amorphous InGaZnO4, Zn atom (bonded to 6 O; to 5 O without the defect; 3.12 Å from the defect) at an O vacancy holding one H (charge -1; as H on metal; the missing O was bonded to 1 In, 1 Ga and 2 Zn; nearest metals Zn at 1.9 Å, Zn at 2.1 Å, In at 2.7 Å, Ga at 2.7 Å and Zn at 3.1 Å) by DFT-r2SCAN (remark: not checked against measurements; a learned potential made the glass; metals trap two of the electrons, and in HSE06 such forms are almost never as stable as charge +1; without the cell's charged background, about 0.2 eV higher per unit of positive charge; with the core hole its sign may differ) => initial-state Zn 1s binding-energy shift (relative to its element's mean in the defect-free film) -0.89 eV, initial-state Zn 1s binding-energy shift (relative to the same atom without the defect) -0.35 eV